compound, case, method, remark, result
scission of surface-bound CH3C into surface-bound CH3 and a carbon adatom on Ru(10-15), -, rev-vdW-DF2, not checked against measurements, "reaction energy relative to isolated adsorbed species, without coadsorbate interactions -0.09 eV"
"Cu2O(100) with bridging OH at an areal density of 5.6/nm², standing in for copper's native oxide", "reaction O-H* + Mo(cht)(CO)3 → O-Mo(CO)3(cht·H)* (Mo(cht)(CO)3 = tricarbonyl(cycloheptatriene)molybdenum), 1.43 nm² cell", r2SCAN+rVV10, not checked against measurements, energy change of reaction from isolated reactants to adsorbed products -0.74 eV
CHCHO(ads) → HCO(ads) + CH(ads) on Mo(111), -, RPBE//rev-vdW-DF2, not checked against measurements, "reaction energy relative to isolated adsorbed species, without coadsorbate interactions 0.55 eV"
α-cristobalite SiO2(101) with 4.9 Q³ silanols per nm², "reaction O-H* + RuO4 → O-RuO3(OH)*, 1.63 nm² cell", ωB97M-V//r2SCAN+rVV10, not checked against measurements; its electronic state is in doubt, energy change of reaction from isolated reactants to adsorbed products 0.68 eV